First-principles data

| Compound | Space group | System | Theory | Remark | Result |
|---|---|---|---|---|---|
| ordered TiMnCoSn0.5Ge0.5 | P-4m2 | - | RPA@r²SCAN | - | alloy formation enthalpy from the F-43m parent compounds TiMnCoGe and TiMnCoSn 24.91 meV per atom |
| Ca1 Co1 Ge2 Pd1 | I-4m2 | (100)-oriented surface, 6.1 Å slab | DFT-HSE06 | doubtful | maximum atom-resolved spin moment 1.816 μ_B |
| double perovskite Cs2NaInBr6 | - | neutral Cs self-interstitial (Cs_i), cell size N_atoms = 30 | DFT-HSE06 | - | computed maximum gap around the Fermi energy 2.578 eV; computed energy of the lowest unoccupied state relative to the highest occupied state 0.000 eV |
| Mo1 N2 W2 Zr1 | P4mm | (110)-oriented surface, 8.5 Å slab | DFT-HSE06 | - | DOS near E_F (about ±0.2 eV) 0.462 states/eV per atom |
| W3RuIr2 | P4/mmm | (101) surface, 8.0 Å film | DFT-PBEsol | - | DOS near E_F (about ±0.2 eV) 0.923 states/eV per atom |
| Zn2HfO4 | Imma | Sb substituting for Zn (4-fold site), 1 in 8 | DFT (LDA) | doubtful: the moment doesn't fit the electron count, so bands are partly filled on this k-mesh | total magnetization of the cell 0.846 μ_B; maximum atom-resolved spin moment 0.403 μ_B |
| Bi1 Na1 Rb1 Tl1 | R3m | (11-20)-oriented surface, 5.3 Å slab | DFT (LDA) | - | ionization potential (IP) 2.2 eV |
| Ge2 Ru1 Zr2 | P4/mbm | neutral antisite Zr on the Ru sublattice (Zr_Ru), cell size N_atoms = 30 | DFT-PBEsol | - | DOS near E_F (about ±0.4 eV) 0.545 states/eV per atom |
| ordered In0.75Ga0.25P0.25Sb0.75 | R3m | (11-20)-oriented surface, 6.6 Å slab | DFT-r2SCAN | - | EA 4.4 eV |
| Cu3SbSe4 | I-42m | Mo substituting for Cu (site 1 of 2), 16.7% Mo | PBEsol+SOC | - | DOS near E_F (about ±0.4 eV) 0.341 states/eV per atom; total magnetization of the cell 0.741 μ_B; maximum atom-resolved spin moment 0.558 μ_B; largest magnitude of the atomic orbital moment μ_L 0.053 μ_B |
| Cu1 Ge2 Mg3 Sc3 | P-62m | - | PET-OMAD-S (machine-learned potential) | - | Hill shear modulus 52.05 GPa; isotropic Young's modulus in the Voigt–Reuss–Hill (VRH) scheme 126.2 GPa; stiffness matrix element C11 132.6 GPa; stiffness matrix element C12 32.30 GPa; stiffness matrix element C13 52.56 GPa; stiffness matrix element C33 119.1 GPa |
| Mo4 N8 Ru1 Ti3 | Cm | neutral O interstitial (O_i), 32-atom supercell, referenced to the pure elements | DFT-PBEsol | - | defect formation enthalpy ΔH_f 2.2 eV |
| ordered Ba0.5Sr0.5ZrO3 | Imm2 | - | DFT-HSE06 | - | computed electronic band gap 5.1 eV |
| Pd1 S8 Ti4 | C2/m | Br dopant on a S site (Br_S) (site 1 of 3), 1 out of 16 | TM | - | DOS near E_F (about ±0.4 eV) 0.436 states/eV per atom |
| Sr2MgZnBi4 | I-4m2 | (100) surface, 6.8 Å film | HISS | doubtful: it includes the strain energy of another functional's geometry | specific surface energy 0.7 J/m2 |
| Br6 Cs1 Mn1 Sc1 | P312 | - | DFT-PBEsol | - | bulk elastic modulus 15 GPa |
| Al1 Co1 Nb1 | I4mm | Mn dopant on a Nb site (Mn_Nb), 1 out of 9 | DFT-r2SCAN | doubtful: the cells may be in different spin or electronic states, so their differences needn't come from the stated change | DOS near E_F (about ±0.4 eV) 0.549 states/eV per atom; spin polarization near E_F -0.59 %; total magnetization of the cell 4.174 μ_B |
| Al2 O6 Zn3 | R3m | neutral Zn vacancy (V_Zn) (site 1 of 3), 44-atom supercell, referenced to the pure elements | r²SCAN+rVV10 | doubtful: it includes the strain energy of another functional's geometry | defect formation enthalpy ΔH_f 6.2 eV |
| ordered PtSe1.5Te0.5 | P2/m | As dopant on a Te site (As_Te), 1 out of 4 | rev-vdW-DF2 | doubtful: it includes the strain energy of another functional's geometry | substitutional energy 0.1 eV |
| LaFeCoAsN | Cmc21 | - | optPBE-vdW | - | magnetization M 0.1 μB per atom |
| Ga1 Mn1 Ni3 | - | (110) surface slab, ca. 8 Å thick, in the ordered crystal's own setting | DFT (LDA) | - | DOS near E_F (about ±0.2 eV) 0.938 states/eV per atom; spin polarization near E_F 1.22 %; maximum atom-resolved spin moment 3.323 μ_B |
| Ag2 O2 Pd1 | C2/m | (110)-oriented surface, 5.6 Å slab | DFT (LDA) | - | ionization potential (IP) 5.7 eV |
| LaYAsSb | R3m | - | r²SCAN+SOC | - | DOS near E_F (about ±0.4 eV) 0.122 states/eV per atom |
| Al3 Co2 | I4/mmm | neutral Co vacancy (V_Co), cell size N_atoms = 25 | DFT-r2SCAN | - | average displacement of first-nearest-neighbor atoms away from the defect site -0.079 Å; largest displacement magnitude among host-lattice atoms 0.123 Å |